Calculated properties

Crystal & Symmetry & Functional & V/N [A^3/atom] \\
\hline
Ba3BiO5 & C2/m & r²SCAN+rVV10 & 19 \\